Crystal & Symmetry & Case & Method & Mobility of electrons in the cell [cm²/(V s)] & Mobility of holes in the cell [cm²/(V s)] \\
\hline
AgBa$_{2}$F$_{2}$InP$_{2}$ & P$\bar{4}$m2, No. 115 & - & AMSET (on r2SCAN's bands) & 71.6 & 14.8 \\
ordered TeBrCl & P1, No. 1 & - & AMSET (on r2SCAN's bands) & 8.0 & 4.3 \\
P$_{2}$Se$_{6}$Sn & R3, No. 146 & - & AMSET (on r2SCAN's bands) & 160.5 & 19.7 \\
As$_{2}$S$_{2}$Te & C2, No. 5 & - & AMSET (on r2SCAN's bands) & 57.6 & 13.1 \\
NbS3-I & P-1 & - & AMSET (on r2SCAN's bands) & 283.5 & 41.4 \\
HgZn3Te4 & Pmn21 & - & AMSET (on r2SCAN's bands) & 700.5 & 57.8 \\
AsLaP$_{4}$ & P2$_{1}$/m, No. 11 & - & AMSET (on r2SCAN's bands) & 125.9 & 34.0 \\
ordered CdTe$_{0.8}$Se$_{0.2}$ & P3m1, No. 156 & - & AMSET (on r2SCAN's bands) & 352.4 & 67.9 \\
ordered Mg$_{0.2}$Cd$_{0.8}$S & I$\bar{4}$, No. 82 & - & AMSET (on r2SCAN+U's bands) & 182.5 & 11.7 \\
ternary skutterudite Ge$_{3}$Ir$_{2}$S$_{3}$ & - & - & AMSET (on r2SCAN's bands) & 17.4 & 412.2 \\
tetragonal CdP$_{2}$ & - & - & AMSET (on r2SCAN's bands) & 91.9 & 50.0 \\
O$_{5}$Sb$_{2}$Zn & Pbca, No. 61 & - & AMSET (on r2SCAN's bands) & 46.2 & 2.8 \\
Cl$_{3}$LiPb & R3c, No. 161 & - & AMSET (on r2SCAN's bands) & 1.6 & 0.9 \\
As$_{3}$Ge$_{3}$K & Pnma, No. 62 & - & AMSET (on r2SCAN's bands) & 115.5 & 37.4 \\
AsGaSe & Pnma, No. 62 & light: 638, lifetime: 1, gap: G0W0, bands: semilocal & AMSET (on r2SCAN's bands) & 287.9 & 70.3 \\
Ga$_{4}$Sb$_{2}$SnTe & I$\bar{4}$2m, No. 121 & - & AMSET (on r2SCAN's bands) & 27764.7 & 499.8 \\